Calculated properties

[HSE06 + spin-orbit coupling] 6R-CaGe2 [R-3m]: undoped carriers of each sign (300 K) = 2.3e+20 per cm³, undoped carriers of each sign (600 K) = 2.5e+20 per cm³, undoped carriers of each sign (900 K) = 2.8e+20 per cm³
[HSE06 + spin-orbit coupling] ordered CdTe0.5Se0.25S0.25 [I-42m, no. 121]: undoped carriers of each sign (600 K) = 1.3e+14 per cm³, undoped carriers of each sign (900 K) = 1.3e+16 per cm³
[HSE06 + spin-orbit coupling] KSnSb [P6_3mc, no. 186]: undoped carriers of each sign (300 K) = 4.5e+13 per cm³, undoped carriers of each sign (600 K) = 7e+16 per cm³, undoped carriers of each sign (900 K) = 1.1e+18 per cm³
[r2SCAN + spin-orbit coupling] LaZnPO [P4/nmm] (remark: The undoped crystal's own electrons and holes change the coefficient by 10 μV/K or more up to 10¹⁸ per cm³ at 900 K, and the second set's often at heavier doping and lower temperature too. Those values hang on the gap, and on giving electrons and holes the same relaxation time. r2SCAN usually makes a gap too narrow. HSE06 gives these bands a gap of 1.40 eV): undoped carriers of each sign (600 K) = 8e+15 per cm³, undoped carriers of each sign (900 K) = 2.8e+17 per cm³
[HSE06 + spin-orbit coupling] marcasite-type ruthenium diantimonide [Pnnm, no. 58]: undoped carriers of each sign (300 K) = 9.4e+14 per cm³, undoped carriers of each sign (600 K) = 4.5e+17 per cm³, undoped carriers of each sign (900 K) = 5.3e+18 per cm³
[r2SCAN + spin-orbit coupling] Sr2Sb [I4/mmm, no. 139] (remark: The undoped crystal's own electrons and holes change the coefficient by 10 μV/K or more up to 10²⁰ per cm³ at 300 K, up to 10²¹ at 600 K and up to 10²¹ at 900 K, and the second set's often at heavier doping and lower temperature too. Those values, of which some even have their sign reversed, hang on the overlap, and on giving electrons and holes the same relaxation time. r2SCAN can close a real gap. HSE06 gives these bands no gap): undoped carriers of each sign (300 K) = 1.4e+20 per cm³, undoped carriers of each sign (600 K) = 2.7e+20 per cm³, undoped carriers of each sign (900 K) = 4e+20 per cm³
[r2SCAN + spin-orbit coupling] silver(I) selenate [Fddd, no. 70] (remark: The undoped crystal's own electrons and holes change the coefficient by 10 μV/K or more up to 10¹⁸ per cm³ at 600 K and up to 10¹⁹ at 900 K, and the second set's often at heavier doping and lower temperature too. Those values, of which some even have their sign reversed, hang on the gap, and on giving electrons and holes the same relaxation time. r2SCAN usually makes a gap too narrow. HSE06 gives these bands a gap of 2.16 eV): undoped carriers of each sign (600 K) = 3.6e+16 per cm³, undoped carriers of each sign (900 K) = 1.1e+18 per cm³
[HSE06 + spin-orbit coupling] ordered CdSnSb1.5As0.5 [C2, no. 5]: undoped carriers of each sign (300 K) = 1.8e+17 per cm³, undoped carriers of each sign (600 K) = 1e+18 per cm³, undoped carriers of each sign (900 K) = 3.1e+18 per cm³
[HSE06 + spin-orbit coupling] Ba3Zr2S7 [I4/mmm]: undoped carriers of each sign (600 K) = 6.1e+14 per cm³, undoped carriers of each sign (900 K) = 6.6e+16 per cm³
[r2SCAN + spin-orbit coupling] Yb3PbO [Pm-3m, no. 221] (remark: The undoped crystal's own electrons and holes change the coefficient by 10 μV/K or more up to 10²¹ per cm³ at 300 K, up to 10²¹ at 600 K and up to 10²¹ at 900 K, and the second set's often at heavier doping and lower temperature too. Those values, of which some even have their sign reversed, hang on the overlap, and on giving electrons and holes the same relaxation time. r2SCAN can close a real gap; The holes are so heavy that they may hop rather than move in bands, which the calculation assumes): undoped carriers of each sign (300 K) = 8.2e+20 per cm³, undoped carriers of each sign (600 K) = 1.6e+21 per cm³, undoped carriers of each sign (900 K) = 2.5e+21 per cm³
[HSE] TbPdAs [Pnma]: undoped carriers of each sign (300 K) = 6e+18 per cm³, undoped carriers of each sign (600 K) = 2.1e+19 per cm³, undoped carriers of each sign (900 K) = 4.8e+19 per cm³
[HSE06 + spin-orbit coupling] SrZnSn [P6_3/mmc, no. 194]: undoped carriers of each sign (300 K) = 8.9e+19 per cm³, undoped carriers of each sign (600 K) = 1.2e+20 per cm³, undoped carriers of each sign (900 K) = 1.7e+20 per cm³
[r2SCAN + spin-orbit coupling] Ge3As2Te6 [R-3m] (remark: The undoped crystal's own electrons and holes change the coefficient by 10 μV/K or more up to 10¹⁸ per cm³ at 300 K, up to 10¹⁹ at 600 K and up to 10²⁰ at 900 K, and the second set's often at heavier doping and lower temperature too. Those values hang on the gap, and on giving electrons and holes the same relaxation time. r2SCAN usually makes a gap too narrow): undoped carriers of each sign (300 K) = 7.2e+17 per cm³, undoped carriers of each sign (600 K) = 1.2e+19 per cm³, undoped carriers of each sign (900 K) = 5.1e+19 per cm³
[HSE06 + spin-orbit coupling] Ag2CdGeO4 [I-4, no. 82]: undoped carriers of each sign (600 K) = 1.2e+16 per cm³, undoped carriers of each sign (900 K) = 3.4e+17 per cm³
[r2SCAN + spin-orbit coupling] Cu2HgSnTe3Se [Cm] (remark: The undoped crystal's own electrons and holes change the coefficient by 10 μV/K or more up to 10²⁰ per cm³ at 300 K, up to 10²⁰ at 600 K and up to 10²⁰ at 900 K, and the second set's often at heavier doping and lower temperature too. Those values, of which some even have their sign reversed, hang on the overlap, and on giving electrons and holes the same relaxation time. r2SCAN can close a real gap. HSE06 gives these bands a gap of 0.15 eV): undoped carriers of each sign (300 K) = 3.7e+19 per cm³, undoped carriers of each sign (600 K) = 5.2e+19 per cm³, undoped carriers of each sign (900 K) = 7.8e+19 per cm³
[r2SCAN + spin-orbit coupling] ordered GeSe1.5S0.5 [Cm, no. 8]: undoped carriers of each sign (900 K) = 2.8e+16 per cm³